Simulation summary

tetragonal intermetallic Mg6CuAg [#139]; DFT-r2SCAN; unscreened plasma energy of free electrons: 7.30 eV; least unscreened plasma energy over polarisations: 7.12 eV; lowest plasmon: 10.72 eV; plasmonic quality −ε1/ε2 at 633 nm: 1.5; sunlight absorbed by an opaque piece: 17 %; daylight through a 10 nm film: 19 %
tetragonal intermetallic LaAgGa2Al4 [#123]; DFT-r2SCAN; unscreened plasma energy of free electrons: 3.79 eV; least unscreened plasma energy over polarisations: 3.16 eV; lowest plasmon: 13.77 eV; sunlight absorbed by an opaque piece: 40 %; daylight through a 10 nm film: 20 %; width of hyperbolic range: 0.00 eV
orthorhombic intermetallic Hf2CuZn3 [#69]; DFT-r2SCAN; unscreened plasma energy of free electrons: 5.01 eV; least unscreened plasma energy over polarisations: 4.37 eV; lowest plasmon: 15.81 eV; plasmonic quality −ε1/ε2 at 633 nm: 0.31; sunlight absorbed by an opaque piece: 45 %; daylight through a 10 nm film: 33 %
monoclinic Y6SbTe3S2 [#12]; r²SCAN+rVV10; unscreened plasma energy of free electrons: 3.06 eV; least unscreened plasma energy over polarisations: 2.02 eV; lowest plasmon: 16.32 eV; plasmonic quality −ε1/ε2 at 633 nm: 0.03; sunlight absorbed by an opaque piece: 54 %; daylight through a 10 nm film: 56 %
orthorhombic intermetallic Ba3Au2Ga2 [#71]; DFT-r2SCAN; unscreened plasma energy of free electrons: 2.97 eV; least unscreened plasma energy over polarisations: 2.48 eV; lowest plasmon: 8.28 eV; plasmonic quality −ε1/ε2 at 633 nm: 0.60; sunlight absorbed by an opaque piece: 44 %; daylight through a 10 nm film: 39 %
orthorhombic nickel iridium silicide NiIrSi2 [#25]; DFT-r2SCAN; unscreened plasma energy of free electrons: 4.80 eV; least unscreened plasma energy over polarisations: 3.84 eV; lowest plasmon: 22.64 eV; sunlight absorbed by an opaque piece: 50 %; daylight through a 10 nm film: 22 %; width of hyperbolic range: 0.07 eV
orthorhombic intermetallic BaAu3In [#63]; DFT-r2SCAN; unscreened plasma energy of free electrons: 3.86 eV; least unscreened plasma energy over polarisations: 3.31 eV; plasmonic quality −ε1/ε2 at 633 nm: 0.67; sunlight absorbed by an opaque piece: 33 %; daylight through a 10 nm film: 33 %; width of hyperbolic range: 0.00 eV
MgRuB [Cmcm]; DFT-r2SCAN; unscreened plasma energy of free electrons: 4.75 eV; least unscreened plasma energy over polarisations: 4.41 eV; lowest plasmon: 13.62 eV; sunlight absorbed by an opaque piece: 55 %; daylight through a 10 nm film: 42 %; width of hyperbolic range: 0.00 eV
hexagonal intermetallic CaIrSn [#189]; DFT-r2SCAN; unscreened plasma energy of free electrons: 3.07 eV; least unscreened plasma energy over polarisations: 2.36 eV; lowest plasmon: 13.65 eV; plasmonic quality −ε1/ε2 at 633 nm: 0.19; sunlight absorbed by an opaque piece: 41 %; daylight through a 10 nm film: 25 %
orthorhombic europium tantalum oxide Eu2Ta2O7 [#63]; DFT-r2SCAN; unscreened plasma energy of free electrons: 0.92 eV; least unscreened plasma energy over polarisations: 0.15 eV; lowest plasmon: 13.89 eV; sunlight absorbed by an opaque piece: 85 %; daylight through a 10 nm film: 85 %; width of hyperbolic range: 0.11 eV
Mg2Bi [P4/nmm]; r²SCAN+rVV10; unscreened plasma energy of free electrons: 5.47 eV; least unscreened plasma energy over polarisations: 4.50 eV; lowest plasmon: 12.35 eV; sunlight absorbed by an opaque piece: 42 %; daylight through a 10 nm film: 20 %; width of hyperbolic range: 0.00 eV
rhombohedral lithium americium arsenide Li4AmAs2 [#166]; DFT-r2SCAN; unscreened plasma energy of free electrons: 1.51 eV; least unscreened plasma energy over polarisations: 1.30 eV; lowest plasmon: 13.57 eV; sunlight absorbed by an opaque piece: 73 %; daylight through a 10 nm film: 64 %; width of hyperbolic range: 0.00 eV